First-principles data

[r²SCAN] trigonal Ta2N (tantalum heminitride) (space group P-31m, No. 162), P at a vacancy trap on the N sublattice, energetically most favorable N site (remark: not checked against measurements; the lowest interstitial has a host atom off its site, which may take a high barrier to reach; in the undisturbed crystal it would dissolve less, bind to vacancies more strongly and perhaps move faster): log10 of the vacancy concentration per host atom required to trap 50% of the P at 100 °C = -31.6, log10 of the vacancy concentration per host atom required to trap 50% of the P at 400 °C = -17.5, log10 of the vacancy concentration per host atom required to trap 50% of the P at 800 °C = -10.9
[PBEsol on rescaled r2SCAN geometries] cubic Pt (platinum) (space group Fm-3m, No. 225), vacancy-trapped phosphorus (remark: not checked against measurements; run without spin, though r2SCAN would give the crystal moments): log10 of the vacancy concentration per host atom required to trap 50% of the P at 100 °C = -25.4, log10 of the vacancy concentration per host atom required to trap 50% of the P at 400 °C = -14.9, log10 of the vacancy concentration per host atom required to trap 50% of the P at 800 °C = -10.0